Calculated properties

Q: What does LDA + Kubo-Greenwood on PBEsol geometries give for amorphous Cu20Al80 (melt-quenched, atoms at rest) (remark: the same calculation in r2SCAN missed its lab check on glasses; a learned potential made the glass)?
A: The residual resistivity is 24.6 μΩ cm.

Q: What does r²SCAN + Kubo-Greenwood on PBEsol geometries give for random vacancies on the Al sublattice of intermetallic Al2Ti [Cmmm, #65] (9% of Al sites, equivalent to 6.2 per 100 total lattice sites, no thermal vibrations, isotropic average) (remark: not checked against measurements)?
A: The residual resistivity is 94.1 μΩ cm and the residual resistivity per defect concentration is 15 μΩ cm per % of sites.

Q: What does PBEsol + Kubo-Greenwood give for randomly placed P atoms on Ti sites in Ti [P63/mmc] (6.2 per 100 lattice sites, atoms at rest, averaged over directions) (remark: not checked against measurements; many defects may have changed form on relaxing; a cell changed shape, which a film might not allow)?
A: The residual resistivity is 144 μΩ cm and the residual resistivity per defect concentration is 23 μΩ cm per % of sites.

Q: What does PBEsol + Kubo-Greenwood give for random vacancies on the Rh sublattice of rhodium silicide (RhSi) [P2_13, #198] (12% of Rh sites, equivalent to 6.2 per 100 total lattice sites, no thermal vibrations, isotropic average) (remark: not checked against measurements; the true value may be far higher, owing to localization; may be somewhat high, as the method gives the perfect crystal a resistivity too; the host has few or slow carriers, so it may be off severalfold)?
A: The residual resistivity is 339 μΩ cm and the residual resistivity per defect concentration is 54 μΩ cm per % of sites.

Task: estimate the r²SCAN + Kubo-Greenwood on PBEsol geometries result for random substitution of nickel by aluminum in intermetallic Ni5Al3 [Cmmm, #65] (10% of Ni sites, equivalent to 6.2 per 100 total lattice sites, no thermal vibrations, isotropic average) (remark: not checked against measurements; may be somewhat high, as the method gives the perfect crystal a resistivity too).
Answer: residual resistivity 46.1 μΩ cm and residual resistivity per defect concentration 7.4 μΩ cm per % of sites

Q: What does r²SCAN + Kubo-Greenwood on PBEsol geometries give for anti-site disordering in intermetallic Re2Al [I4/mmm, #139] (long-range order parameter S = -0.01, with 1 fully ordered and 0 fully disordered, static lattice, directionally averaged) (remark: not checked against measurements; a cell changed shape, which a film might not allow)?
A: The residual resistivity is 188 μΩ cm.

Q: What does LDA + Kubo-Greenwood on PBEsol geometries give for random vacancies on the Al sublattice of intermetallic IrAl [Pm-3m, #221] (12% of Al sites, equivalent to 6.1 per 100 total lattice sites, no thermal vibrations, isotropic average) (remark: not checked against measurements; over 15% unsure, as the sampled cells differ; spin-orbit coupling, which is left out, would probably raise it)?
A: The residual resistivity is 19.1 μΩ cm and the residual resistivity per defect concentration is 3.1 μΩ cm per % of sites.

Q: What does PBEsol + Kubo-Greenwood give for random substitution of nitrogen by hydrogen in zirconium nitride (ZrN) [Fm-3m, #225] (12% of N sites, equivalent to 5.8 per 100 total lattice sites, no thermal vibrations, isotropic average) (remark: not checked against measurements)?
A: The residual resistivity is 65.7 μΩ cm and the residual resistivity per defect concentration is 11 μΩ cm per % of sites.

Q: What does LDA + Kubo-Greenwood on PBEsol geometries give for random vacancies on the Hf sublattice of hafnium nitride (HfN) [Fm-3m, #225] (24% of Hf sites, equivalent to 12.0 per 100 total lattice sites, no thermal vibrations, isotropic average) (remark: not checked against measurements; over 15% unsure, as the sampled cells differ; the cells have too few levels near the Fermi level for a sure extrapolation; the true value may be far higher, owing to localization; it may even be an insulator)?
A: The residual resistivity is 1690 μΩ cm and the residual resistivity per defect concentration is 140 μΩ cm per % of sites.

Q: What does PBEsol + Kubo-Greenwood give for random substitution of palladium by aluminum in intermetallic PdAl [P2_13, #198] (12% of Pd sites, equivalent to 6.2 per 100 total lattice sites, no thermal vibrations, isotropic average) (remark: not checked against measurements)?
A: The residual resistivity is 73.2 μΩ cm and the residual resistivity per defect concentration is 12 μΩ cm per % of sites.

Task: estimate the r²SCAN + Kubo-Greenwood on PBEsol geometries result for random substitution of iridium by silicon in Ir [Fm-3m, #225] (defect-to-lattice-site ratio 5.8:100, frozen ions, orientationally averaged) (remark: not checked against measurements).
Answer: residual resistivity 25.6 μΩ cm and residual resistivity per defect concentration 4.4 μΩ cm per % of sites

Q: What does r²SCAN + Kubo-Greenwood on PBEsol geometries give for random vacancies on the Nb sublattice of niobium silicide (NbSi2) [P6_222, #180] (17% of Nb sites, equivalent to 5.8 per 100 total lattice sites, no thermal vibrations, isotropic average) (remark: not checked against measurements)?
A: The residual resistivity is 205 μΩ cm and the residual resistivity per defect concentration is 35 μΩ cm per % of sites.

Task: estimate the LDA + Kubo-Greenwood on PBEsol geometries result for random substitution of hafnium by silicon in hafnium silicide (Hf2Si) [I4/mcm, #140] (9% of Hf sites, equivalent to 6.2 per 100 total lattice sites, no thermal vibrations, isotropic average) (remark: not checked against measurements).
Answer: residual resistivity 107 μΩ cm and residual resistivity per defect concentration 17 μΩ cm per % of sites

Task: estimate the r²SCAN + Kubo-Greenwood on PBEsol geometries result for hydrogen atoms inserted at random interstitial positions in intermetallic RuAl [Pm-3m, #221] (defect-to-lattice-site ratio 11.8:100, frozen ions, orientationally averaged) (remark: not checked against measurements).
Answer: residual resistivity 8.6 μΩ cm and residual resistivity per defect concentration 0.73 μΩ cm per % of sites

Task: estimate the r²SCAN + Kubo-Greenwood on PBEsol geometries result for randomly placed interstitial O atoms in CoSi2 [Fm-3m] (2.9 per 100 lattice sites, atoms at rest, averaged over directions) (remark: not checked against measurements).
Answer: residual resistivity 27.6 μΩ cm and residual resistivity per defect concentration 9.5 μΩ cm per % of sites

Q: What does PBEsol + Kubo-Greenwood give for randomly placed Mo vacancies in Mo3Al [Pm-3n] (12.0 per 100 lattice sites, or 16% of the Mo sites, atoms at rest, averaged over directions) (remark: not checked against measurements)?
A: The residual resistivity is 155 μΩ cm and the residual resistivity per defect concentration is 13 μΩ cm per % of sites.

Q: What does LDA + Kubo-Greenwood on PBEsol geometries give for random vacancies on the Ti sublattice of titanium nitride (TiN) [Fm-3m, #225] (24% of Ti sites, equivalent to 12.0 per 100 total lattice sites, no thermal vibrations, isotropic average) (remark: not checked against measurements; the cells have too few levels near the Fermi level for a sure extrapolation; the true value may be far higher, owing to localization)?
A: The residual resistivity is 874 μΩ cm and the residual resistivity per defect concentration is 73 μΩ cm per % of sites.

Q: What does r²SCAN + Kubo-Greenwood on PBEsol geometries give for randomly placed Os atoms on Al sites in OsAl [Pm-3m] (6.1 per 100 lattice sites, or 12% of the Al sites, atoms at rest, averaged over directions) (remark: not checked against measurements; run without spin, though such a defect may be magnetic; spin-orbit coupling, which is left out, would probably raise it)?
A: The residual resistivity is 53.5 μΩ cm and the residual resistivity per defect concentration is 8.7 μΩ cm per % of sites.

Q: What does LDA + Kubo-Greenwood on PBEsol geometries give for amorphous Rh80N20 (melt-quenched, atoms at rest) (remark: the same calculation in r2SCAN missed its lab check on glasses; some light atoms bonded to each other; a learned potential made the glass)?
A: The residual resistivity is 94.0 μΩ cm.

Task: estimate the LDA + Kubo-Greenwood on PBEsol geometries result for randomly placed Al vacancies in CuAl2 [I4/mcm] (2.9 per 100 lattice sites, or 4% of the Al sites, atoms at rest, averaged over directions) (remark: not checked against measurements).
Answer: residual resistivity 12.6 μΩ cm and residual resistivity per defect concentration 4.4 μΩ cm per % of sites

Q: What does LDA + Kubo-Greenwood on PBEsol geometries give for random vacancies on the Lu sublattice of intermetallic Al3Lu [Pm-3m, #221] (23% of Lu sites, equivalent to 5.8 per 100 total lattice sites, no thermal vibrations, isotropic average) (remark: not checked against measurements)?
A: The residual resistivity is 55.1 μΩ cm and the residual resistivity per defect concentration is 9.6 μΩ cm per % of sites.

Task: estimate the r²SCAN + Kubo-Greenwood on PBEsol geometries result for random vacancies on the Pt sublattice of intermetallic Pt2Al3 [P-3m1, #164] (15% of Pt sites, equivalent to 6.0 per 100 total lattice sites, no thermal vibrations, isotropic average) (remark: not checked against measurements; over 15% unsure, as the sampled cells differ; spin-orbit coupling, which is left out, would probably raise it).
Answer: residual resistivity 58.3 μΩ cm and residual resistivity per defect concentration 9.7 μΩ cm per % of sites

Task: estimate the LDA + Kubo-Greenwood on PBEsol geometries result for random substitution of nitrogen by oxygen in tantalum nitride (TaN) [Fm-3m, #225] (6% of N sites, equivalent to 2.9 per 100 total lattice sites, no thermal vibrations, isotropic average) (remark: not checked against measurements; unreliable and perhaps mostly an artifact, as the method gives even the perfect crystal a sizable resistivity; the perfect host distorts too; part may come from the host's own distortion).
Answer: residual resistivity 35.9 μΩ cm and residual resistivity per defect concentration 12 μΩ cm per % of sites

Task: estimate the r²SCAN + Kubo-Greenwood on PBEsol geometries result for random substitution of silicon by phosphorus in nickel silicide (NiSi) [Pnma, #62] (12% of Si sites, equivalent to 6.2 per 100 total lattice sites, no thermal vibrations, isotropic average) (remark: not checked against measurements).
Answer: residual resistivity 13.3 μΩ cm and residual resistivity per defect concentration 2.1 μΩ cm per % of sites

Q: What does r²SCAN + Kubo-Greenwood on PBEsol geometries give for random vacancies on the N sublattice of molybdenum nitride (Mo2N) [I4_1/amd, #141] (19% of N sites, equivalent to 6.2 per 100 total lattice sites, no thermal vibrations, isotropic average) (remark: not checked against measurements; the perfect host distorts too; even the perfect host changes shape in PBEsol, so it may not keep this structure)?
A: The residual resistivity is 70.7 μΩ cm and the residual resistivity per defect concentration is 11 μΩ cm per % of sites.

Task: estimate the LDA + Kubo-Greenwood on PBEsol geometries result for random vacancies on the Al sublattice of intermetallic CuAl [C2/m, #12] (12% of Al sites, equivalent to 6.0 per 100 total lattice sites, no thermal vibrations, isotropic average) (remark: not checked against measurements).
Answer: residual resistivity 39.6 μΩ cm and residual resistivity per defect concentration 6.6 μΩ cm per % of sites

Task: estimate the PBEsol + Kubo-Greenwood result for random substitution of ruthenium by phosphorus in Ru [P6_3/mmc, #194] (defect-to-lattice-site ratio 3.1:100, frozen ions, orientationally averaged) (remark: not checked against measurements).
Answer: residual resistivity 25.7 μΩ cm and residual resistivity per defect concentration 8.2 μΩ cm per % of sites

Q: What does r²SCAN + Kubo-Greenwood on PBEsol geometries give for randomly placed B atoms on N sites in Ta2N [P-3m1] (12.1 per 100 lattice sites, or 36% of the N sites, atoms at rest, averaged over directions) (remark: not checked against measurements)?
A: The residual resistivity is 25.7 μΩ cm and the residual resistivity per defect concentration is 2.1 μΩ cm per % of sites.

Task: estimate the LDA + Kubo-Greenwood on PBEsol geometries result for random substitution of molybdenum by aluminum in intermetallic Al5Mo [R-3c, #167] (38% of Mo sites, equivalent to 6.2 per 100 total lattice sites, no thermal vibrations, isotropic average) (remark: not checked against measurements).
Answer: residual resistivity 99.5 μΩ cm and residual resistivity per defect concentration 16 μΩ cm per % of sites

Q: What does r²SCAN + Kubo-Greenwood on PBEsol geometries give for boron atoms inserted at random interstitial positions in W [Im-3m, #229] (defect-to-lattice-site ratio 3.0:100, frozen ions, orientationally averaged) (remark: not checked against measurements; spin-orbit coupling, which is left out, would probably raise it)?
A: The residual resistivity is 17.7 μΩ cm and the residual resistivity per defect concentration is 5.9 μΩ cm per % of sites.

Q: What does PBEsol + Kubo-Greenwood give for randomly placed Ti vacancies in TiSi2 [Fddd] (11.9 per 100 lattice sites, or 36% of the Ti sites, atoms at rest, averaged over directions) (remark: not checked against measurements)?
A: The residual resistivity is 129 μΩ cm and the residual resistivity per defect concentration is 11 μΩ cm per % of sites.

Task: estimate the r²SCAN + Kubo-Greenwood on PBEsol geometries result for randomly placed Al atoms on Sc sites in Al3Sc [Pm-3m] (5.8 per 100 lattice sites, or 23% of the Sc sites, atoms at rest, averaged over directions) (remark: not checked against measurements).
Answer: residual resistivity 41.3 μΩ cm and residual resistivity per defect concentration 7.2 μΩ cm per % of sites